Computed values

According to PBEsol, BaZrO2Se [P4/mmm] has a theoretical band gap of 1.61 eV.